Simulation summary

bare ruthenium(0001), reaction Hf(OtBu)4 → C16H35HfO4* + H* (by C-H scission; Hf(OtBu)4 = tetrakis(tert-butoxo)hafnium) at a full inhibitor layer of ethanol (bound by EtOH → C2H5O* + ½ H2; 5.7 per nm²), A = 1.57 nm² per cell
functional: r²SCAN+rVV10
remark: the inhibitors move aside, over an unknown barrier
reacting C-H distance at the transition state: 1.53 Å
reacting H-Ru distance at the transition state: 1.69 Å
reacting C-Ru distance at the transition state: 2.25 Å

bare tungsten(110), reaction Ru(EtCp)2 → C14H17Ru* + H* (by C-H scission; Ru(EtCp)2 = bis(ethylcyclopentadienyl)ruthenium) at a full inhibitor layer of butanal (bound by butanal → C4H7O* + ½ H2; 4.0 per nm²), less one molecule per cell,, A = 1.48 nm² per cell
functional: r²SCAN+rVV10
reacting C-H distance at the transition state: 1.50 Å
reacting H-W distance at the transition state: 1.85 Å
reacting C-W distance at the transition state: 2.29 Å